DFT results

delta-WN, P dopant on a N site (P_N), 1 in 18 | DFT (r2SCAN) | density of states N(E) averaged over approximately E_F ± 0.4 eV: 0.469 states/eV per atom
In₂MnFeO₆ (indium manganese iron oxide) [P6̄m2, hexagonal] | DFT (PBEsol) | density of states N(E) averaged over approximately E_F ± 0.4 eV: 0.266 states/eV per atom | spin polarization near the Fermi level: -4.61 % | maximum local spin moment: 3.883 μB
CoFe [P-3m1], Ni substituting for Co, under +1.5% of biaxial strain in the (0001) plane, 25% Ni | DFT (LDA) (remark: not the ground state; doubtful) | density of states N(E) averaged over approximately E_F ± 0.4 eV: 1.558 states/eV per atom | spin polarization near the Fermi level: -3.33 % | net spin magnetic moment per cell: 1.448 μB | maximum local spin moment: 1.378 μB
pyrite-type SiAs2 [Pa-3], Te substituting for As, 1 in 16 | DFT (r2SCAN) | density of states N(E) averaged over approximately E_F ± 0.4 eV: 0.175 states/eV per atom
Ga₃AlN₃As [P3m1, trigonal], C dopant on a N site (C_N) (site 1 of 6), 5.56% C | DFT (r2SCAN) | density of states N(E) averaged over approximately E_F ± 0.4 eV: 0.063 states/eV per atom
A15 Ta₃Sn | DFT (PBEsol) (remark: doubtful) | density of states N(E) averaged over approximately E_F ± 0.4 eV: 0.920 states/eV per atom
ScVS₂Se₂ [P3m1, trigonal], N dopant on a S site (N_S) (next to 3 V), 1 in 8 | vdW-DF-C09 | density of states N(E) averaged over approximately E_F ± 0.4 eV: 0.487 states/eV per atom | spin polarization near the Fermi level: -0.29 % | net spin magnetic moment per cell: 0.113 μB | maximum local spin moment: 0.034 μB
tetragonal LaC₂ | AM05 | density of states N(E) averaged over approximately E_F ± 0.4 eV: 0.339 states/eV per atom
Pt₄Ni₂CuAgAl₈ [Imm2, orthorhombic] | DFT (PBEsol) | density of states N(E) averaged over approximately E_F ± 0.4 eV: 0.293 states/eV per atom
KPbP (potassium lead phosphide) [Imma, orthorhombic] | DFT (PBEsol) (remark: doubtful) | density of states N(E) averaged over approximately E_F ± 0.4 eV: 0.264 states/eV per atom
VW₂N₃ (vanadium tungsten nitride) [Amm2, orthorhombic] | DFT (PBE) | density of states N(E) averaged over approximately E_F ± 0.4 eV: 0.502 states/eV per atom
Ba₂Mn₃As₂O₂ [I4̄m2, tetragonal], Te dopant on an As site (Te_As), 1 in 8 | DFT (PBEsol) | density of states N(E) averaged over approximately E_F ± 0.4 eV: 0.419 states/eV per atom | net spin magnetic moment per cell: 16.02 μB | maximum local spin moment: 3.412 μB